Crystal & Case & Functional & Remark & Result \\
\hline
H interstitial near the amorphous Al$_{2}$O$_{3}$/monolayer WSe$_{2}$ interface & amorphous Al$_{2}$O$_{3}$ layer, 3.3 Å away from interface 2, bonded to 1 oxygen when the charge is +1 and to 2 aluminum when it is -1 & r2SCAN+rVV10 & one site in one model; shallow levels aren't counted; includes a wider rearrangement of the stack & stable charge with the Fermi level at the VBM of monolayer WSe2 1 e; stable charge with the Fermi level at the CBM of monolayer WSe2 -1 e \\
GaN & Al$_\text{Ga}$–V$_\text{Ga}$ complex, total spin moment of 3 μB in the 0 charge state and 2 μB in the -1 charge state & DD-r2SCAN & the spin is unsure; the carrier changes its orbital on the way; such barriers missed their lab check, and real ones can be far lower & Marcus capture barrier (electron capture at charge 0) 0.97 eV \\